Computed values

At the DFT (r2SCAN) level, lithium mercury sulfide (Li₂HgS₂) (P4̄m2) shows a theoretical band gap Eg of 1.38 eV. According to r2SCAN+U, potassium manganese iron oxide (KMnFe₄O₈) (C2/m) has a cell volume per atom of 12.3 A^3/atom. At the DFT (r2SCAN) level, TbHfN2F (P3m1) shows a cell volume per atom of 13.0 A^3/atom. At the DFT (PBEsol) level, AgCFKO₃ (Pmc2₁) shows a cell volume per atom of 14.6 A^3/atom. Experimentally, CrF3 (R-3c) has a density of 3.8 g/cm³ (rhombohedral) and a cohesive energy of 4.35 eV per atom (heats of formation). According to r2SCAN+rVV10, CrF3 (R-3c) has a theoretical density of 4.01 g cm⁻³, an energy relative to competing phases of -213 meV/atom and an atomization energy per atom of 4.73 eV atom⁻¹. According to DFT (r2SCAN), PtF₂ (platinum difluoride) (Pbca) has a K0 of 113 GPa. At the DFT (r2SCAN) level, Ba₂CuLa₄O₁₀Pt (Cmmm) (remark: the magnetic order is undecided) shows a magnetization M of 0.06 Bohr magnetons per atom. At the DFT (r2SCAN) level, Ba7Ir4 (I-43m) shows a magnetization M of 0.06 Bohr magnetons per atom.